Computed values

| Formula | Symmetry | System | Functional | Remark | Result |
|---|---|---|---|---|---|
| W3GeSi5 | Cm | uniaxial [010] strain of +3% | GGA-PBEsol | - | strain energy Es 16.16 meV atom⁻¹; tension-positive uniaxial stress 12.34 GPa |
| Sb2Te3 | - | sheet, +0.5% equibiaxial in-plane strain | GGA-PBE | - | strain energy Es 0.218 meV atom⁻¹; average in-plane stress (tensile positive) 0.364 N/m |
| Mn2Ni4ZnGe | C2/m | uniaxial [001] strain of -2.4% | MACE-MPA-0 (machine-learned potential) | - | strain energy Es 1.875 meV atom⁻¹; tension-positive uniaxial stress -2.037 GPa |
| Fe3CoPt3Ni5 | Pmmm | +0.75% shear, axes [001] and [100] | EAM (force field) | - | strain energy Es 0.204 meV atom⁻¹; τ 0.744 GPa |
| SiO2 | P6222 | uniaxial [1-100] strain of -0.75% | PET-OMat-S (machine-learned potential) | - | strain energy Es 0.297 meV atom⁻¹; tension-positive uniaxial stress -0.916 GPa |
| β-Si3N4 | - | biaxially strained by +1.5% in the (0001) plane | PBE+D3 | - | strain energy Es 7.948 meV atom⁻¹; average in-plane stress (tensile positive) 7.907 GPa |
| δ′-Ti2N | I41/amd | -1.5% biaxial strain in the (001) plane | PET-OMat-S (machine-learned potential) | - | strain energy Es 8.706 meV atom⁻¹; average in-plane stress (tensile positive) -7.482 GPa |
| HfTi2IrSi4 | Pm | +3% biaxial strain in the (001) plane, other dimensions held | GGA-PBEsol | doubtful | strain energy Es 29.91 meV atom⁻¹ |
| Sr2FeOsO6 | Fm-3m | under biaxial strain of +3% in the (111) plane, other dimensions fixed | PET-OMat-S (machine-learned potential) | - | strain energy Es 24.18 meV atom⁻¹; average in-plane stress (tensile positive) 9.751 GPa |
| Sc2InAl2N5 | I4/mmm | uniaxial [001] strain of +1% | MACE-MPA-0+D3(BJ) (machine-learned potential) | - | strain energy Es 1.028 meV atom⁻¹; tension-positive uniaxial stress 3.020 GPa |
| Cu4OS | P-43m | +2% uniaxial strain along [111] | PBE+D3(BJ) | - | strain energy Es -0.128 meV atom⁻¹; tension-positive uniaxial stress -0.166 GPa |
| NbCoAl2 | P4/mmm | +1.5% shear, axes [110] and [001] | PET-OMat-S (machine-learned potential) | - | strain energy Es 1.033 meV atom⁻¹; τ 1.512 GPa |